crystal & space group & method & remark & energy relative to the composition-weighted average of HfS2 and SnS2 in their P-3m1 forms [meV atom⁻¹] \\
\hline
monoclinic HfSnS4 & P2/m & DFT-LDA & doubtful: it includes the strain energy of another functional's geometry & 68.17 \\